Relaxed structures from a DFT study of a Ga dangling bond (backed by three As) near the interface of Al2O3 on In0.5Ga0.5As(110)

They can include metastable forms and reference structures, such as a clean host or a free molecule. Learned potentials proposed many of the starting structures, and made any amorphous part.

A reaction's end (Al60As54Ga30H5In24O91, net moment 1 μB), relaxed in r2SCAN:
264
Lattice="11.849 0 0 0 12.4576 0 0.4713 -0.3127 30.4117" pbc="T T T"
As 1.54 3.868 0.203
As 1.726 8.359 0.165
As 7.355 8.407 0.187
As 1.621 12.408 0.335
As 7.697 4.327 0.461
Ga 8.835 6.549 0.637
As 7.872 0.026 0.74
Ga 9.186 2.282 0.662
H 2.587 4.881 0.689
Ga 3.505 6.811 0.671
Ga 8.938 10.175 0.679
Ga 2.804 10.396 0.921
Ga 2.793 1.948 0.974
H 8.743 0.102 1.976
In 0.285 8.271 2.444
In 0.152 -0.019 2.528
In 0.189 4.146 2.49
In 6.096 4.247 2.516
As 10.434 6.26 2.519
In 6.186 8.358 2.533
In 6.01 0.013 2.608
As 10.468 10.303 2.607
As 4.508 2.146 2.667
As 4.483 10.367 2.669
As 10.466 2.095 2.765
As 4.536 6.319 2.783
As 1.74 0.024 4.645
As 1.75 4.204 4.622
As 7.674 4.164 4.631
Ga 9.071 6.232 4.634
As 1.736 8.334 4.638
As 7.714 8.317 4.648
As 7.654 -0.003 4.679
Ga 3.102 2.112 4.729
Ga 3.099 10.41 4.723
Ga 9.065 10.39 4.665
Ga 9.026 2.078 4.756
Ga 3.097 6.284 4.765
In 0.153 0.02 6.729
In 0.146 4.151 6.707
In 6.091 4.157 6.731
As 10.394 6.22 6.727
In 0.116 8.312 6.702
In 6.086 8.3 6.716
As 4.487 10.378 6.748
As 10.401 10.405 6.734
In 6.08 0.002 6.772
As 4.48 2.084 6.78
As 10.394 2.081 6.807
As 4.485 6.228 6.782
As 1.743 -0.004 8.807
Ga 3.097 2.08 8.846
As 1.725 4.146 8.805
As 7.667 4.141 8.831
Ga 3.086 6.223 8.812
Ga 9.035 6.215 8.815
As 1.72 8.298 8.777
As 7.686 8.297 8.792
Ga 3.095 10.368 8.787
Ga 9.028 10.39 8.792
As 7.665 0.004 8.853
Ga 9.038 2.073 8.868
As 4.473 6.201 10.84
As 4.495 10.352 10.806
In 6.049 -0.002 10.921
In 11.988 -0.013 10.883
As 4.454 2.062 10.924
As 10.381 2.061 10.939
In 6.066 4.127 10.912
In 11.993 4.122 10.906
As 10.395 6.202 10.897
In 6.072 8.267 10.859
In 11.983 8.293 10.871
As 10.376 10.37 10.851
As 1.773 -0.065 12.936
Ga 3.118 6.195 12.883
As 1.766 8.28 12.918
Ga 3.167 10.342 12.865
Ga 8.923 10.377 12.854
As 7.597 0.01 13.025
Ga 3.124 2.027 13.027
Ga 8.987 2.054 12.995
As 1.777 4.112 12.963
As 7.617 4.135 13.031
Ga 9.012 6.194 12.966
As 7.63 8.251 12.958
In 11.855 -0.105 14.862
As 10.268 10.302 14.861
As 4.586 10.404 14.87
As 10.461 2.056 14.985
In 12.048 4.108 15.044
As 4.382 6.177 14.986
As 10.451 6.186 15
In 6.006 8.226 15.033
In 11.957 8.347 14.955
In 6.001 4.098 15.136
As 4.457 2.007 15.164
In 6.237 0.005 15.314
Ga 2.61 6.46 16.684
Ga 3.047 10.338 16.74
As 1.604 -0.09 16.916
Ga 8.914 10.268 16.92
Ga 2.795 2.026 17.017
As 7.922 3.838 16.981
Ga 9.026 6.026 16.997
As 7.575 8.062 17.151
As 1.408 8.508 17.158
Ga 9.587 1.772 17.294
As 1.502 4.259 17.324
As 7.81 -0.014 17.445
H 4.025 10.498 17.977
H 7.178 3.991 18.294
O 3.584 6.611 18.318
O 10.324 9.964 18.276
O 10.816 2.792 18.443
O 9.976 5.524 18.841
O 3.391 1.416 18.891
O 10.45 0.456 19.035
O 4.972 4.025 19.119
Al 11.335 4.41 19.083
Al 10.971 11.318 19.198
Al 2.09 0.11 19.278
Al 3.779 5.242 19.38
Al 3.851 7.807 19.577
Al 7.03 8.411 19.59
O 5.149 8.987 19.554
Al 9.731 9.069 19.708
O 8.041 9.84 19.67
O 0.779 11.15 19.72
O 8.752 7.628 19.853
Al 11.147 1.794 19.958
Al 4.016 2.644 19.984
O 6.258 11.523 20.046
O 2.769 4.043 20.223
Al 8.99 5.995 20.232
O 3.183 11.244 20.243
O 1.086 1.331 20.258
O 2.285 8.325 20.349
Al 4.841 10.576 20.299
O 5.923 2.255 20.395
Al 6.24 3.97 20.37
O 0.696 5.66 20.401
O 7.339 5.349 20.514
O 4.507 6.452 20.513
Al 1.869 10.071 20.526
Al 6.301 0.631 20.738
O 10.907 3.575 20.728
O 11.269 8.5 20.657
O 10.061 10.71 20.755
Al 8.092 11.164 20.751
Al 0.773 7.354 20.885
O 8.029 0.488 21.103
O 6.686 7.905 21.362
Al 1.65 4.572 21.482
Al 5.932 6.276 21.58
O 10.64 1.167 21.688
O 3.533 2.097 21.664
Al 1.84 1.744 21.784
O 5.449 4.449 21.901
O 9.801 5.9 21.858
Al 11.16 9.914 21.97
O 5.231 0.365 22.059
O 1.167 9.925 22.142
O 4.969 10.139 22.074
Al 8.979 1.379 22.234
Al 10.172 4.164 22.231
O 7.754 10.439 22.378
O 1.121 3.161 22.508
Al 6.447 9.213 22.517
O 8.701 3.115 22.61
O 2.619 5.395 22.7
O 0.552 7.034 22.697
O 1.384 0.459 22.944
Al 4.808 1.917 22.984
Al 10.609 7.114 22.985
Al 11.434 0.386 23.057
O 5.196 6.544 23.15
O 10.4 8.84 23.173
Al 4.747 11.555 23.214
Al 4.326 4.974 23.321
O 11.018 11.202 23.299
O 8.914 0.401 23.711
O 11.105 4.345 23.7
Al 1.953 9.609 23.697
O 2.879 8.124 23.8
O 6.427 1.909 23.886
Al 1.948 6.568 23.892
Al 7.945 11.34 23.931
O 4.249 3.361 24.026
O 4.065 0.684 24.139
Al 7.543 3.262 24.125
O 3.204 10.832 24.102
O 6.129 8.693 24.151
O 6.246 11.637 24.173
Al 0.438 2.95 24.278
O 11.149 1.521 24.37
Al 4.519 7.604 24.367
Al 2.323 0.527 24.46
O 10.101 6.662 24.603
Al 10.703 9.998 24.601
O 6.808 4.682 24.695
O 2.034 2.196 24.942
O 3.6 5.971 24.886
O 0.67 9.607 24.884
O 8.864 10.239 24.946
Al 9.458 1.248 25.239
Al 11.211 5.29 25.242
Al 5.983 0.6 25.286
O 8.783 2.899 25.353
O 0.9 6.338 25.373
Al 3.673 2.726 25.558
O 12.065 3.801 25.829
Al 6.54 8.456 25.867
Al 3.328 10.984 25.937
O 2.062 -0.241 26.004
O 7.698 0.441 25.973
O 7.499 6.952 26.053
Al 9.25 6.973 26.136
O 4.819 8.098 26.089
O 4.991 1.756 26.334
Al 6.803 5.27 26.319
O 4.933 11.439 26.283
O 10.776 10.272 26.398
Al 3.757 5.555 26.605
O 2.978 3.936 26.714
O 2.547 9.614 26.722
Al 0.687 9.839 26.731
O 10.196 5.611 26.751
Al 8.949 10.048 26.767
O 10.034 1.387 26.89
O 7.114 9.765 26.887
Al 1.174 6.734 27.126
Al 8.953 3.009 27.172
Al 1.295 3.597 27.205
O 5.333 5.453 27.153
O 9.428 8.318 27.249
O 2.892 6.898 27.427
O 7.699 4.282 27.499
Al 3.74 8.507 27.469
O 12.148 8.191 27.564
Al 5.754 10.696 27.671
Al 1.744 0.254 27.789
Al 7.929 0.312 27.751
O 0.93 1.927 27.786
O 0.739 5.194 27.949
O 0.641 11.268 27.902
O 9.053 11.399 27.941
Al 4.941 1.168 28.089
O 3.376 0.489 28.237
O 6.271 -0.164 28.291
Al 11.061 1.773 28.277
O 8.004 1.972 28.305
O 10.39 3.46 28.294
Al 10.842 5.153 28.343
O 4.734 9.527 28.433
Al 10.641 8.193 28.582
Al 10.798 11.335 28.598
Al 6.912 3.309 28.895
O 5.394 2.536 29.029
H 5.113 5.9 28.977
O 10.943 0.441 29.333
O 10.493 6.561 29.334
O 10.599 9.741 29.438
O 5.211 5.858 29.941

A reaction's end (Al60As54Ga30H5In24O91, net moment 1 μB), relaxed in r2SCAN:
264
Lattice="11.849 0 0 0 12.4576 0 0.4713 -0.3127 30.4117" pbc="T T T"
As 1.674 8.201 0.171
As 7.338 8.361 0.159
As 1.526 4.037 0.27
As 1.609 12.389 0.328
As 7.693 4.317 0.521
Ga 9.17 2.233 0.666
Ga 8.836 6.538 0.658
Ga 8.892 10.16 0.673
As 7.81 12.448 0.728
Ga 2.882 6.079 0.753
Ga 2.753 10.285 0.884
Ga 2.697 2.018 0.99
H 8.68 0.091 1.965
In 0.24 8.242 2.434
In 0.142 4.13 2.516
In 6.059 8.258 2.455
In 0.118 12.39 2.508
In 6.049 4.184 2.573
As 10.391 6.237 2.558
As 10.415 10.266 2.604
In 5.947 12.397 2.604
As 4.461 2.083 2.663
As 4.418 6.209 2.665
As 4.419 10.298 2.653
As 10.443 2.052 2.771
As 1.702 -0.036 4.634
As 1.705 4.146 4.645
Ga 9.011 6.205 4.65
As 1.703 8.266 4.628
As 7.615 8.257 4.591
Ga 8.992 10.326 4.649
Ga 3.058 2.057 4.729
As 7.648 4.117 4.655
Ga 3.083 6.209 4.727
Ga 3.054 10.344 4.721
As 7.604 12.406 4.668
Ga 8.99 2.023 4.753
In 0.108 -0.036 6.714
In 6.05 4.114 6.743
In 11.949 4.107 6.72
As 10.353 6.183 6.731
In 6.047 8.258 6.702
In 11.935 8.266 6.691
As 4.448 10.335 6.746
As 10.35 10.348 6.713
In 6.041 -0.041 6.77
As 4.44 2.04 6.78
As 10.355 2.03 6.807
As 4.449 6.186 6.766
As 1.702 -0.043 8.797
As 7.632 -0.036 8.849
Ga 3.056 2.042 8.842
As 1.688 4.112 8.811
As 7.636 4.104 8.837
Ga 3.052 6.189 8.799
Ga 9.001 6.181 8.817
As 1.685 8.264 8.772
As 7.649 8.26 8.782
Ga 3.061 10.334 8.785
Ga 8.995 10.349 8.783
Ga 9.003 2.034 8.87
As 4.444 6.175 10.831
As 4.464 10.326 10.806
As 10.345 10.341 10.845
In 6.02 -0.03 10.92
In 11.959 -0.042 10.881
As 4.422 2.033 10.919
As 10.352 2.033 10.941
In 6.034 4.099 10.915
In 11.963 4.096 10.913
As 10.364 6.175 10.898
In 6.043 8.241 10.854
In 11.955 8.266 10.869
Ga 8.898 10.36 12.85
As 1.752 -0.083 12.933
Ga 3.097 6.178 12.879
As 1.743 8.261 12.915
Ga 3.145 10.323 12.87
As 7.57 -0.01 13.026
Ga 3.102 2.009 13.024
Ga 8.962 2.035 12.998
As 1.756 4.096 12.967
As 7.589 4.115 13.034
Ga 8.981 6.174 12.963
As 7.603 8.234 12.957
In 11.841 -0.112 14.862
In 11.929 8.328 14.945
As 10.253 10.294 14.853
As 4.556 10.392 14.886
As 10.447 2.048 14.986
As 4.365 6.169 14.986
As 10.425 6.171 14.994
In 5.989 8.22 15.04
In 5.984 4.09 15.145
In 12.034 4.101 15.05
As 4.441 1.998 15.162
In 6.218 -0.008 15.319
Ga 2.599 6.463 16.685
Ga 2.999 10.315 16.744
As 1.587 -0.088 16.926
Ga 8.916 10.274 16.919
Ga 2.787 2.028 17.014
As 7.915 3.838 16.99
Ga 9.016 6.028 17.002
As 7.572 8.067 17.155
As 1.361 8.486 17.157
Ga 9.581 1.775 17.297
As 1.498 4.261 17.329
As 7.804 -0.014 17.445
H 3.96 10.437 17.997
H 7.189 3.974 18.316
O 3.586 6.634 18.314
O 10.335 9.982 18.272
O 10.806 2.803 18.447
O 9.981 5.536 18.841
O 3.397 1.435 18.891
O 10.455 0.471 19.041
O 4.98 4.048 19.116
Al 11.337 4.419 19.075
Al 10.989 11.335 19.189
Al 2.101 0.13 19.283
Al 3.789 5.267 19.377
Al 3.868 7.833 19.568
Al 7.047 8.434 19.59
O 5.166 9.013 19.562
Al 9.748 9.092 19.709
O 8.056 9.863 19.673
O 0.794 11.168 19.727
O 8.771 7.651 19.855
Al 11.155 1.809 19.959
Al 4.026 2.666 19.98
O 6.271 11.546 20.055
O 2.784 4.067 20.227
Al 9.006 6.018 20.235
O 1.096 1.349 20.265
O 2.305 8.353 20.346
Al 4.857 10.598 20.314
O 3.202 11.271 20.253
O 5.933 2.278 20.394
Al 6.253 3.995 20.362
O 0.716 5.688 20.409
O 7.352 5.375 20.513
O 4.526 6.477 20.506
Al 1.89 10.096 20.53
Al 6.317 0.656 20.741
O 10.925 3.598 20.73
O 11.288 8.527 20.658
Al 8.113 11.19 20.75
O 10.077 10.733 20.754
Al 0.792 7.382 20.883
O 8.045 0.516 21.106
O 6.706 7.931 21.363
Al 1.668 4.6 21.485
Al 5.951 6.302 21.572
O 10.654 1.192 21.692
O 3.549 2.118 21.663
Al 1.856 1.768 21.787
O 5.468 4.474 21.9
O 9.819 5.925 21.863
Al 11.179 9.939 21.967
O 5.251 0.391 22.067
O 1.189 9.949 22.146
O 4.989 10.163 22.088
Al 8.993 1.407 22.238
Al 10.195 4.189 22.234
O 7.772 10.469 22.38
O 1.14 3.187 22.512
Al 6.472 9.238 22.519
O 8.719 3.144 22.617
O 2.638 5.422 22.707
O 0.573 7.066 22.701
O 1.405 0.486 22.955
Al 4.825 1.945 22.983
Al 10.63 7.139 22.989
Al 11.454 0.411 23.057
O 5.22 6.573 23.144
O 10.419 8.866 23.171
Al 4.768 11.583 23.223
Al 4.349 5.003 23.317
O 11.034 11.227 23.296
O 8.933 0.426 23.715
O 11.127 4.375 23.706
Al 1.976 9.638 23.699
O 2.906 8.154 23.805
O 6.447 1.938 23.888
Al 1.968 6.602 23.89
Al 7.964 11.364 23.934
O 4.268 3.39 24.023
Al 7.559 3.293 24.132
O 3.223 10.866 24.109
O 4.087 0.718 24.151
O 6.161 8.717 24.155
O 6.265 11.665 24.184
Al 0.461 2.979 24.281
O 11.171 1.55 24.367
Al 4.551 7.634 24.365
Al 2.343 0.554 24.475
O 10.128 6.692 24.613
Al 10.722 10.021 24.596
O 6.809 4.699 24.73
O 2.056 2.227 24.949
O 3.642 5.998 24.887
O 0.695 9.64 24.884
O 8.876 10.257 24.948
Al 9.488 1.276 25.236
Al 11.241 5.321 25.249
Al 6.008 0.635 25.287
O 8.807 2.927 25.35
O 0.931 6.369 25.377
Al 3.695 2.753 25.554
O 12.096 3.83 25.834
Al 6.569 8.492 25.874
Al 3.349 11.012 25.941
O 2.099 -0.203 26.03
O 7.723 0.47 25.976
O 7.525 6.981 26.066
Al 9.281 7 26.15
O 4.845 8.133 26.091
O 5.025 1.8 26.337
Al 6.832 5.304 26.346
O 4.948 11.477 26.297
O 10.793 10.291 26.384
Al 3.784 5.595 26.6
O 3.018 3.969 26.724
O 2.563 9.649 26.731
Al 0.698 9.874 26.733
O 10.225 5.633 26.759
Al 8.98 10.072 26.771
O 10.078 1.426 26.881
O 7.135 9.803 26.901
Al 1.199 6.771 27.134
Al 9.005 3.037 27.16
Al 1.326 3.627 27.214
O 5.36 5.517 27.195
O 9.452 8.343 27.264
O 2.92 6.933 27.422
O 7.743 4.308 27.511
Al 3.762 8.543 27.468
O 12.164 8.224 27.563
Al 7.957 0.328 27.748
Al 5.771 10.738 27.683
Al 1.776 0.286 27.826
O 0.959 1.956 27.791
O 0.77 5.226 27.947
O 0.643 11.306 27.906
O 9.084 11.428 27.942
Al 4.973 1.235 28.09
O 6.288 -0.109 28.297
O 3.406 0.582 28.267
Al 11.096 1.805 28.282
O 8.056 1.985 28.296
O 10.419 3.486 28.305
Al 10.877 5.178 28.356
O 4.749 9.563 28.44
Al 10.669 8.214 28.602
Al 10.815 11.369 28.639
Al 7.028 3.311 28.913
H 5.037 5.563 28.867
O 5.434 2.658 28.992
O 10.509 6.578 29.345
O 10.941 0.486 29.354
O 10.597 9.765 29.452
H 4.725 4.213 29.571
O 4.763 5.189 29.744

A reaction's end (Al60As54Ga30H5In24O91, net moment 1 μB), relaxed in r2SCAN:
264
Lattice="11.849 0 0 0 12.4576 0 0.4713 -0.3127 30.4117" pbc="T T T"
As 7.394 8.518 0.134
As 1.578 8.64 0.057
Ga 3.178 10.508 0.14
Ga 3.52 2.386 0.365
As 7.628 4.428 0.435
As 2.187 4.505 0.41
Ga 3.195 6.878 0.403
Ga 9.15 2.409 0.591
Ga 8.826 6.632 0.593
Ga 9.001 10.266 0.607
As 7.938 0.139 0.697
H 8.832 0.222 1.913
In 0.398 0.219 2.057
As 4.485 10.549 2.325
In 0.326 4.402 2.399
As 10.491 6.444 2.425
In 0.301 8.513 2.357
In 6.18 8.555 2.438
In 6.079 0.132 2.534
As 4.636 2.304 2.538
As 10.639 2.287 2.536
As 4.541 6.515 2.475
As 10.588 10.589 2.459
In 6.132 4.434 2.562
As 1.793 0.175 4.364
Ga 3.166 10.562 4.442
Ga 3.156 2.249 4.543
As 1.837 4.363 4.54
As 1.807 8.479 4.506
As 7.799 8.512 4.506
Ga 9.17 10.6 4.545
As 7.743 0.181 4.587
Ga 9.166 2.239 4.589
As 7.799 4.34 4.569
Ga 3.199 6.442 4.556
Ga 9.158 6.423 4.553
In 0.244 0.153 6.523
As 4.537 10.527 6.537
As 4.529 2.219 6.632
In 0.221 4.301 6.625
In 6.159 4.286 6.639
As 4.571 6.38 6.617
As 10.473 6.378 6.65
In 0.214 8.46 6.6
In 6.173 8.467 6.59
As 10.48 10.545 6.633
In 6.145 0.145 6.672
As 10.481 2.216 6.676
Ga 3.177 10.492 8.631
As 1.8 0.109 8.652
Ga 3.163 2.19 8.731
As 1.799 4.268 8.722
As 7.727 4.253 8.743
Ga 3.172 6.345 8.686
Ga 9.094 6.337 8.735
As 1.799 8.418 8.686
As 7.736 8.42 8.704
Ga 9.096 10.507 8.711
As 7.719 0.116 8.767
Ga 9.102 2.181 8.752
As 4.538 10.452 10.699
In 0.205 0.073 10.767
As 4.494 2.147 10.846
As 10.442 2.149 10.834
In 0.205 4.218 10.829
In 6.115 4.214 10.828
As 4.522 6.294 10.76
As 10.447 6.296 10.831
In 0.199 8.386 10.791
In 6.124 8.366 10.787
As 10.429 10.459 10.791
In 6.108 0.088 10.855
Ga 3.157 6.266 12.827
Ga 3.209 10.416 12.782
Ga 8.983 10.437 12.828
As 1.79 -0.001 12.87
Ga 9.043 2.113 12.906
As 1.808 4.181 12.918
Ga 9.059 6.261 12.917
As 7.669 8.316 12.908
As 1.803 8.352 12.864
As 7.647 0.071 12.973
Ga 3.156 2.085 12.973
As 7.665 4.193 12.95
In 11.892 -0.071 14.848
As 4.624 10.45 14.8
As 10.486 2.097 14.925
In 12.014 8.39 14.938
As 10.295 10.333 14.877
In 6.016 4.124 15.036
In 12.075 4.151 15.013
As 4.408 6.213 14.954
As 10.474 6.239 14.986
In 6.041 8.267 14.999
As 4.468 2.03 15.139
In 6.282 0.042 15.28
Ga 2.651 6.437 16.707
Ga 3.13 10.349 16.715
As 1.632 -0.118 16.919
As 7.892 3.902 16.929
Ga 2.805 2.001 17.039
Ga 9.009 6.077 16.977
Ga 8.921 10.271 16.957
As 1.488 8.52 17.139
Ga 9.517 1.864 17.206
As 7.538 8.098 17.184
As 1.496 4.239 17.325
As 7.819 0.009 17.453
H 4.126 10.508 17.934
H 7.093 4.039 18.204
O 10.788 2.714 18.432
O 3.583 6.543 18.381
O 10.262 9.899 18.37
O 3.362 1.359 18.948
O 9.934 5.471 18.875
Al 11.283 4.337 19.09
O 10.389 0.366 19.151
O 4.969 3.957 19.235
Al 2.055 0.045 19.309
Al 10.91 11.242 19.31
Al 3.762 5.173 19.45
Al 3.793 7.737 19.657
Al 6.956 8.356 19.689
O 5.087 8.928 19.664
Al 9.654 8.997 19.793
O 7.973 9.78 19.782
O 0.741 11.074 19.755
O 8.656 7.553 19.896
Al 11.105 1.718 19.983
Al 3.977 2.569 20.063
O 6.198 11.473 20.182
O 1.051 1.251 20.301
O 2.739 3.972 20.274
Al 8.924 5.918 20.262
O 3.139 11.158 20.292
O 2.214 8.254 20.405
Al 4.792 10.512 20.441
O 5.862 2.176 20.532
Al 6.185 3.891 20.534
O 0.671 5.577 20.47
O 7.285 5.262 20.606
O 4.441 6.386 20.612
Al 1.812 10.004 20.591
O 10.861 3.488 20.722
O 11.182 8.401 20.756
Al 6.223 0.56 20.928
O 10.005 10.622 20.869
Al 8.019 11.089 20.879
Al 0.713 7.27 20.95
O 7.965 0.409 21.219
Al 1.631 4.487 21.549
O 6.618 7.834 21.483
Al 5.836 6.214 21.722
O 10.616 1.104 21.759
Al 1.785 1.641 21.845
O 3.472 2.039 21.75
O 9.771 5.833 21.867
O 5.395 4.384 22.055
Al 11.099 9.827 22.083
O 5.117 0.284 22.224
Al 10.15 4.099 22.225
O 1.111 9.847 22.216
O 4.92 10.08 22.213
Al 8.956 1.316 22.297
O 1.068 3.066 22.549
O 7.679 10.352 22.513
O 8.675 3.065 22.624
Al 6.363 9.119 22.665
O 2.574 5.285 22.807
O 0.504 6.965 22.754
O 1.347 0.356 23.012
Al 10.555 7.045 23.02
Al 11.393 0.3 23.123
Al 4.685 1.877 23.121
O 5.113 6.488 23.297
O 10.373 8.766 23.308
O 10.98 11.122 23.413
Al 4.699 11.479 23.403
Al 4.273 4.868 23.514
O 11.06 4.261 23.698
O 8.879 0.327 23.766
O 6.433 1.895 23.826
Al 1.887 9.517 23.778
O 2.807 8.034 23.929
Al 1.878 6.475 23.957
Al 7.92 11.267 24.046
Al 7.536 3.259 24.119
O 4.157 3.242 24.235
O 3.16 10.722 24.197
O 4.008 0.65 24.345
Al 0.394 2.857 24.314
O 6.008 8.648 24.321
O 6.219 11.615 24.342
O 11.096 1.433 24.433
Al 2.245 0.402 24.573
O 9.972 6.541 24.598
Al 4.427 7.515 24.569
O 6.761 4.64 24.727
Al 10.691 9.945 24.748
O 1.91 2.062 25.049
O 3.546 5.882 25.004
O 0.636 9.532 25.013
O 8.839 10.167 25.068
Al 6.176 0.732 25.233
Al 11.1 5.19 25.243
Al 9.445 1.186 25.296
O 8.734 2.837 25.377
O 0.782 6.231 25.382
Al 3.607 2.412 25.832
O 11.932 3.708 25.842
O 7.771 0.369 25.999
Al 6.447 8.378 26.026
Al 3.215 10.756 26.048
O 7.395 6.865 26.149
Al 9.15 6.885 26.135
O 1.932 11.99 26.056
O 5.377 1.855 26.357
Al 6.704 5.177 26.367
O 4.764 8.004 26.352
O 4.747 11.287 26.494
O 10.76 10.296 26.576
Al 3.657 5.4 26.703
O 2.877 3.819 26.787
O 10.083 5.524 26.754
O 2.543 9.405 26.939
Al 0.727 9.756 26.876
Al 8.863 9.975 26.87
O 9.942 1.333 26.982
O 7.017 9.688 27.043
Al 1.073 6.628 27.124
Al 8.876 2.947 27.199
Al 1.185 3.5 27.177
O 9.37 8.248 27.221
O 5.248 5.247 27.261
O 3.289 1.203 27.435
O 2.754 6.724 27.447
O 7.619 4.209 27.535
O 12.058 8.086 27.564
Al 1.743 0.302 27.82
Al 7.911 0.258 27.791
Al 5.675 10.652 27.805
O 0.792 1.913 27.889
Al 3.744 8.242 27.912
Al 4.973 1.15 27.956
O 0.616 5.084 27.957
O 0.714 11.199 28.017
O 8.959 11.326 28.013
O 6.213 -0.18 28.323
O 7.871 1.922 28.329
O 10.261 3.406 28.339
Al 10.732 5.083 28.339
Al 10.954 1.712 28.404
Al 10.802 11.245 28.468
Al 10.577 8.13 28.57
H 5.06 6.336 28.702
O 4.571 9.703 28.802
Al 6.849 3.259 28.933
O 5.299 2.386 29.225
O 4.631 7.069 29.192
O 10.904 0.289 29.338
O 10.425 6.506 29.318
O 10.574 9.689 29.387
H 1.777 4.039 29.612
As 2.599 0.031 30.292
